LaIr3Ni2 [P6/mmm]; PET-OMat-S (machine-learned potential); shear modulus (Hill average): 79.41 GPa; Young's modulus (Hill average): 209.8 GPa; elastic constant C11: 294.2 GPa; elastic constant C12: 157.8 GPa; elastic constant C13: 130.0 GPa; elastic constant C33: 332.7 GPa
MgO<sub>4</sub>Sr [C2]; r²SCAN+D3(BJ)-ATM (remark: without LO-TO splitting); highest zone-center phonon: 880 cm⁻¹
Hf<sub>2</sub>PtS<sub>6</sub> [P-3m1], ε_[11-20] = -2%, uniaxial; rVV10; energy relative to the unstrained cell: 3.827 meV/atom; uniaxial stress, positive in tension: -2.857 GPa
Cd<sub>2</sub>Ru [I4/mcm]; HSE; density of states within about 0.4 eV of the Fermi level: 0.414 states/eV per atom
B<sub>2</sub>Mn<sub>2</sub>Rh [Cmmm]; vdW-DF-cx; density of states within about 0.2 eV of the Fermi level: 0.683 states/eV per atom; spin polarisation near the Fermi level: -11.89 %; largest spin moment on one atom: 2.446 μB
AuPd<sub>2</sub>V [P4/mmm], ε_[100] = -1.5%, uniaxial; r²SCAN; calculated band gap: 0.00 eV
ordered AlTe<sub>0.5</sub>Se<sub>0.25</sub>S<sub>0.25</sub> [R3m]; DFT-LDA; calculated band gap: 0.75 eV
ordered In<sub>0.5</sub>Ga<sub>0.5</sub>SeI [Cm], +1.5% (010) biaxial strain, out-of-plane dimension fixed; r²SCAN+D3(BJ) (remark: without LO-TO splitting); highest zone-center phonon: 262 cm⁻¹
O<sub>6</sub>SeSnZn [P312]; SevenNet-l3i5 (machine-learned potential); volume: 11.6 Å³ per atom
Pt5PdSi3 [Amm2]; PET-OMat-S (machine-learned potential); shear modulus (Hill average): 28.65 GPa; Young's modulus (Hill average): 81.89 GPa; Poisson's ratio (Hill average): 0.429; longitudinal speed of sound in a polycrystal: 3.982 km/s; transverse speed of sound in a polycrystal: 1.403 km/s; elastic Debye temperature: 193.4 K
Hg<sub>2</sub>LiS<sub>2</sub>Se<sub>2</sub>Tl [C2]; MS2 (remark: doubtful: it includes the strain energy of another functional's geometry); energy of mixing from LiHg2TlS4 and LiHg2TlSe4 in the I-42m structure: 1.489 meV/atom
B<sub>5</sub>Ga<sub>2</sub>N<sub>6</sub>P [R3m]; MS-B86bl; calculated band gap: 0.00 eV
GeInSbSe [P3m1]; SevenNet-0+D3(BJ) (machine-learned potential) (remark: without LO-TO splitting); highest zone-center phonon: 237 cm⁻¹
ordered Al<sub>0.75</sub>Ga<sub>0.25</sub>Se<sub>2</sub> [P1]; rVV10; electron effective mass: 0.26 electron masses
stannite Ag<sub>2</sub>CoS<sub>4</sub>Sn; vdW-DF; largest spin moment on one atom: 2.251 μB
AlB3N4 [P-4m2], +3.6% biaxial strain in the (001) plane; HSE; calculated smallest direct gap: 4.394 eV